| formula | space group | functional | formation energy [eV/atom] |
|---|---|---|---|
| Sc3NiZn | Cmcm | r2SCAN | -0.31 |
| Sc8Ge3SiTe4 | R-3m, No. 166 | r2SCAN | -1.16 |
| SrPdAuGa2 | P4/nmm | r2SCAN | -0.71 |
| SrAg3O4 | Pm-3n, No. 223 | r2SCAN | -0.98 |
| C11H20Cl3NO3 | P21, No. 4 | r2SCAN+rVV10 | -0.35 |
| LaAc4S5 | I4/m, No. 87 | r2SCAN+rVV10 | -2.35 |
| TaFeRuAl | F-43m, No. 216 | r2SCAN | -0.53 |
| NaPuSn2Cl8 | P-1 | r2SCAN+rVV10 | -1.75 |
| C12H24Ca2CoN6O24 | P-1, No. 2 | r2SCAN+U+rVV10 | -0.94 |
| Na3LiNp2O6 | P-1, No. 2 | r2SCAN | -2.67 |
| Fr2RbNbTe4 | I-42m, No. 121 | r2SCAN+rVV10 | -0.94 |
| Li2HfZrPt2Ga2 | P-4m2 | r2SCAN | -0.91 |
| C16H24CoN2O14S2 | P-1, No. 2 | r2SCAN+rVV10 | -0.50 |
| Rb3Ni2PaO6 | C2/m, No. 12 | r2SCAN+U | -2.08 |
| TiNbMn4 | R3m | r2SCAN | -0.04 |
| MgZn4Al | F-43m, No. 216 | r2SCAN | 0.00 |